HSE gives SnGeSi2O8 [Immm] a theoretical E$_{gap}$ of 4.70 eV.
GGA-PBEsol predicts that InSbF6 [C2/m] (+1.5% shear strain between [100] and [010]) has a mean high-frequency relative permittivity of 2.787 and a mean long-wavelength refractive index of 1.669.
HSE predicts that AlInMn$_{2}$ [P4/mmm] (remark: doubtful) has a lowest optical phonon frequency at Γ (imaginary shown as negative) of 90.12 cm⁻¹.
EAM (force field) predicts that CoNiPt$_{2}$ [P4/mmm] has an average volume per atom of 12.8 Å³ per atom.